We ran B3LYP-D4/C-PCM with 12 explicit outer waters on aqueous [Ba(C10H12N2O8)(H2O)2]²⁻ (roughly dodecahedral, singlet, ligand bound by 2 amine N and 4 carboxyl O; ligand, in any protonation state: ethylenediaminetetraacetate) and found that its average Ba–O(carboxyl) bond length is 2.732 Å, its mean length of the Ba–N bonds to the ligand's amine donors is 2.946 Å, its ⟨r(Ba–OH2)⟩ is 2.886 Å, its nHB donated to outer-shell waters is 3 and its total number of HBs accepted from the outer solvating waters is 12.